{"formula": "Cs2VI3F", "sg": "Immm", "xc": "DFT (LDA)", "magnetic moment [μB per atom]": 0.43}